PBEsol on rescaled r2SCAN geometries (VASP) gives S substituting for As at the (111) coherent twin boundary in BAs (space group F-43m) (a rotation twin, charge +1) (remark: not checked against measurements; uncertain by about 0.005 eV from the potential step across the fault) a dopant segregation energy at the site closest to the fault plane, taken from the side of the polar fault with the lower dopant energy, negative values meaning segregation is favored of 0.054 eV and a dopant segregation energy at the most favorable site near the fault, taken from the side of the polar fault with the lower dopant energy, negative values meaning segregation is favored of -0.003 eV.
rev-vdW-DF2 on r2SCAN+rVV10 geometries gives the reaction Si-CH3 + NH3 → Si-NH2 + CH4 of one molecule with one Si-CH3 bond in methylated silica glass (SiCOH) with equal numbers of methyl groups and Si atoms (simulation cell Si22C22O33H66) (at one 1.85 Å bond picked as typical, with the attacked Si bonded to 3 O and 1 C, and the leaving C to 3 H and 1 Si at angles of 110°, 111° and 112° to the bond) (remark: barely checked against measurements; the glass is a bond-switching model; probably about 0.2 eV too low, to judge by coupled cluster on molecules) a transition state energy ETS (referenced to the free gas and pristine glass) of 2.27 eV and a transition-state energy above the molecule's lowest state beside the bond of 2.11 eV.
r2SCAN gives Ir (space group Fm-3m) (in compression along [110], other stresses relaxed) (remark: past the first instability in r2SCAN) an ε_trans (⊥ load, ⊥ [001]) at ε_axial = −12% of 1.3 %, an ε_trans (⊥ load, ⊥ [001]) at ε_axial = −14% of 1.6 %, an ε_trans (⊥ load, ⊥ [001]) at ε_axial = −16% of 1.6 %, an ε_trans (⊥ load, ⊥ [001]) at ε_axial = −17.4% of 1.6 %, an ε_trans (⊥ load, ⊥ [001]) at ε_axial = −18% of 1.9 % and an ε_trans (⊥ load, ⊥ [001]) at ε_axial = −18.5% of 2.2 %.
r2SCAN+rVV10 predicts that the reaction Si-N + NH3 → Si-NH2 + H-N of one molecule with one Si-N bond in amorphous SiN:H containing 20 at.% hydrogen (modeled as Si44N62H26) (at one 1.72 Å bond picked as typical, with the attacked Si bonded to 4 N, and the leaving N to 3 Si at angles of 123° and 147° to the bond, with the molecule beside it, before it reacts) (remark: the glass is a bond-switching model) has an attacked-Si Bader charge of 3.11 e, an AIM charge on the departing nitrogen atom of -2.32 e, a Bader charge q of the N from the incoming molecule of -1.26 e and a transferred-H Bader charge of 0.41 e.
RPBE predicts that the Si vacancy on Ni-terminated δ-Ni2Si(100) (ideal cut, lowest-energy termination) (remark: the same calculation in r2SCAN missed its lab check on pure metals' adatoms; its lowest form is Ni vacancy plus Ni on Si's site; a lower path may exist) has an energy barrier for migration transverse to [010] from the lowest metastable minimum on the path of 2.17 eV.
r2SCAN with spin–orbit coupling + Boltzmann transport with a constant mean free path predicts that PtPb3Bi (space group P42/mnm) (r2SCAN structure) (remark: the same calculation in r2SCAN missed its lab check; without dispersion, so weakly bound layers or chains may lie too far apart; the mean Hall coefficient's sign depends on the scattering that is assumed) has a weak-field ordinary Hall coefficient at 295 K with the magnetic field along the a axis of -0.560 ×10⁻¹⁰ m³/C, an ordinary weak-field Hall coefficient at 295 K with the field along the c axis (negative for electron-like carriers) of -5.25 ×10⁻¹⁰ m³/C and a directionally averaged low-field Hall coefficient R0 at T = 295 K of -2.12 ×10⁻¹⁰ m³/C.
PBEsol gives the band of the Si-O stretch of O bonded to Hf and Si (mixed with the antisymmetric Hf-O stretch of O bonded to Hf and Si; Si-O stretch of OH bonded to Si; the lower in wavenumber of 2 such; one mode per cell) at the reacting site after the step O-H* + O-HfCl3* → (O)2HfCl2* + HCl (earlier: HfCl4 binds at O-H and loses Cl as HCl) on OH-terminated amorphous SiO2 (4.1 OH nm⁻²) (1.5 nm² cell) (remark: one small patch, and a learned potential made the glass; the product may have lower forms) an average bond length for the stretching mode of 1.625 Å.
LDA on r2SCAN+rVV10 geometries predicts that a freestanding (110)-oriented tetragonal ZrO2 (P42/nmc) thin film with a thickness of 2 cation layers (indexed on a 3.6 × 3.6 × 5.2 Å cell, with 2 H2O taken up on each face per 26 Å² cell) (remark: not checked against measurements; sensitive to the arrangement of H) has an absolute value of the vacuum-level discontinuity across the film of 0.01 eV.
r2SCAN+rVV10 gives an I atom (bonded to Si, and to Co of the surface) of intact adsorbed SiH2I2 on Si-terminated bare CoSi2(111) surface (outermost trilayer Si-Co-Si) (coverage 0.91 per nm²) (remark: at best metastable, as a reacted form is lower) a bond distance R(I–Si) of 2.53 Å, an adsorbate–substrate bond distance d(I–Co) of 2.68 Å and a height relative to the topmost heavy atom of the surface before adsorption of 2.3 Å.
r2SCAN ΔSCF on r2SCAN+rVV10 geometries predicts that a C atom (in C2H5S; bonded to 2 H, C and S) of the adsorbed product of the step OH* + EtSH → SEt* + H2O on hydroxylated wz-ZnO(0001) (5.6 μ-OH nm⁻²) (coverage 0.92 per nm²) (remark: not checked against measurements; the slab has an unscreened polarization field; the product may have lower forms) has a core-level C 1s binding-energy shift (relative to C bonded to 2 H, C and S in gaseous EtSH) of -2.67 eV, an initial-state part of the C 1s shift (relative to C bonded to 2 H, C and S in gaseous EtSH) of -1.00 eV and a final-state (screening) part of the C 1s shift (relative to C bonded to 2 H, C and S in gaseous EtSH) of -1.67 eV.
r2SCAN-D4//ωB97X-D3(BJ) predicts that the electron-attachment-induced cleavage of vapor-phase TaCl5(OH2) into neutral TaCl4(OH2) and the atomic chlorine anion (remark: not checked against measurements) has a 0 K thermochemical threshold energy of 0.29 eV.
r2SCAN predicts that an In atom (bonded to 5 O; to 6 O without the defect; 2.27 Å from the defect) at an O vacancy (charge 0; the missing O was bonded to 2 In, 1 Ga and 1 Zn; nearest metals Zn at 1.5 Å, Ga at 1.6 Å, In at 2.3 Å, In at 2.6 Å and Zn at 3.8 Å) in low-density amorphous InGaZnO4 (5.53 g/cm³) (remark: not checked against measurements; a learned potential made the glass; with the core hole its sign may differ) has an initial-state In 1s core-level binding energy shift relative to the In average in the defect-free film of 0.45 eV and an initial-state ΔBE(In 1s) vs. the same atom without the defect of 0.26 eV.